First-principles data

formula & theory & result \\
\hline
As for Ge in the film (site 5, with 5 Ti, 1 Ge and 1 Si as neighbours) at a contact of amorphous Ti0.33(Si,Ge)0.67 on Si0.5Ge0.5, sample 2 & r2SCAN (our DFT code, on VASP's structure) & segregation energy with respect to a bulk site -1.12 eV; change in n-type Schottky barrier height -0.023 eV \\
Mo Σ13(510) GB + C_i (site 1) & r²SCAN & segregation energy per defect -2.39 eV; grain boundary energy 0.44 J m⁻²; GB excess volume 0.334 Å; specific grain boundary resistance 0.856 fΩ m² \\
oxygen diffusion step along O–Si(IV)–O at the interface between (110) silicon and SiO$_2$ (model B, around site no. 23, where the Si–O–Si angles are 139° and 128°) & HSE06 (VASP, on relaxed structures, arrangements: 3, test path: True) & migration energy 1.75 eV \\
P substituting for Si in atomic layer 1 of the interface between amorphous Co$_{0.50}$Si$_{0.50}$ and Si (site 1, coordinated by 1 Co and 3 Si, sample 2) & r²SCAN & ΔV on dopant incorporation 0.102 Å3; energy change remaining after removal of the dopant -0.00022 eV; magnitude of the irreversible volume change left after dopant removal 0.096 Å3 \\